Computed values

| Crystal | Space group | System | Functional | Remark | Result |
|---|---|---|---|---|---|
| Si at the coincidence interface of Ir(111) with Ta-terminated WC-type TaN(0001) | - | one solute atom per 1.02 nm², matched at 16:13 surface cells, rotated by 13.9°, TaN strained by 2.7% and 2.7% | RPBE | the same calculation in r2SCAN missed its lab check; an idealized interface, with no sites tried inside the TaN; the conductor would break within itself first | Rice-Wang change in the work of separation per solute atom (negative if embrittling) (solute on the TaN fracture surface) -0.33 eV |
| LuPd3 | No. 221 | r2SCAN-relaxed structure | LAK | - | product ρλ of resistivity and mean free path (constant mean free path) 15.6 ×10⁻¹⁶ Ω m² |
| p(2×2) asymmetric-dimer reconstruction of clean Si(100) | - | Cl atom (bonded to Si of the surface; one of 2 alike) of reacted SOCl2 (split into OS (on Si) and 2 × Cl (on Si)), areal coverage of 0.85 per square nanometer | PBEsol ΔSCF on r2SCAN+rVV10 geometries | its lab check passed, but had no case like this; other products may be lower | core-level Cl 2p3/2 binding energy (from the vacuum level of the adsorbate-free surface, calibrated to one measured line) 203.88 eV |
| substitutional iridium on an tantalum site in a-Ta2N | - | average over sites | RPBE on r2SCAN geometries | not checked against measurements; a learned potential made the glass; other atoms move most in some hops; some hops don't start from their lowest state; sites were chosen for an easy hop of the host's atom | barrier to hop into a neighbouring Ta vacancy 0.57 eV |